Calculated properties

crystal; symmetry; case; method; E_f [eV per atom]; experiment
Be2TeSe; Pmm2; -; r2SCAN+rVV10; -0.67; -
RuSbTe4; C2/m; -; r2SCAN+rVV10; -0.03; -
orthorhombic Cu2ZnO2; No. 29; -; r2SCAN; -0.91; -
BeSnN2; P21; -; r2SCAN+rVV10; -0.49; -
tetragonal SiSe2; No. 122; -; r2SCAN; -0.51; SiSe2 (phase not stated): formation enthalpy = -177.6 kJ/mol, or -0.6136 eV/atom (single crystal, 298.15 K, fluorine combustion calorimetry)
trigonal PoTeSe; No. 156; -; rev-vdW-DF2; -0.06; -
CrBC; Pnma; no spin; r2SCAN; 0.09; -
orthorhombic YMo4N5; No. 51; -; r2SCAN; -0.85; -
monoclinic CsCr3H10; No. 12; -; r2SCAN; -0.03; -
monoclinic Mg2VO3; No. 12; -; r2SCAN+U; -2.74; -
monoclinic MgSiO3; No. 4; -; SCAN; -2.97; MgSiO3 (enstatite, Pbca): formation enthalpy = -1545 kJ/mol (298 K)
MgMnO2; R-3m; -; r2SCAN; -2.40; -